Q: What does DFT-HSE06 give for gallium at the antimony position (GaSb) in Sr2Sb (I4/mmm) (1/10 substitution)?
A: The total magnetic moment per cell is 2 μ_B and the maximum local spin moment is 0.424 μ_B.

Task: estimate the DFT-PBEsol result for phosphorus at the carbon position (PC) in La6In2CO (Fm-3m) (1/4 substitution).
Answer: electronic density of states near the Fermi level (within about 0.4 eV) 0.603 states/eV per atom

Q: What does MACE-MPA-0 (machine-learned potential) give for PtNiSb4 (P2/m)?
A: The min. optical phonon freq. at Γ (imag. as negative) is 77.85 cm⁻¹.

Q: What does EV93 give for a thin film exposing the (010) face of CaIr2B2 (approx. thickness 9 Å, Sr instead of the outermost Ca)?
A: The work function Φ is 3.44 eV.

Task: estimate the DFT-PBEsol result for the (100) surface of Ir4CuGa3 (I4/mmm) (4.2 Å film).
Answer: specific surface energy 2.07 J/m2

Task: estimate the DFT-HSE06 result for manganese at the nickel position (MnNi) in ZrNi2Si2 (I4/mmm) (1/10 substitution).
Answer: substitution energy E_sub 2.32 eV

Task: estimate the DFT-PBEsol result for the (100) surface of USbS (P4/nmm) (4.0 Å film).
Answer: theoretical band-gap energy 0.00 eV

Task: estimate the DFT-PBEsol result for silicon at the sulfur position (SiS) (site 6 of 8) in ZnS (P3m1) (1/24 substitution) (remark: doubtful).
Answer: substitution energy E_sub 4.48 eV

Q: What does DFT-HSE06 give for V2Si2O7 (Fd-3m)?
A: The theoretical widest band gap in the vicinity of the Fermi level is 3.663 eV, the theoretical HOMO-LUMO energy gap ΔEHL is 3.663 eV and the maximum local spin moment is 1.687 μ_B.

Task: estimate the AM05 result for Sb substituting for S (site 3 of 3) in Pb6S5Se (Pmmm) (1 in 10) (remark: doubtful: it includes the strain energy of another functional's geometry).
Answer: substitution energy E_sub 1.90 eV

Q: What does DFT-PBEsol give for the (11-20) face of rhombohedral SrUO4 (7.8 Å thin film)?
A: The VBM depth below vacuum is 4.84 eV.

Task: estimate the r²SCAN+rVV10 result for phosphorus at the sulfur position (PS) (site 2 of 5) in Nb2W2S5Se3 (Pm) (1/10 substitution).
Answer: electronic density of states near the Fermi level (within about 0.4 eV) 0.477 states/eV per atom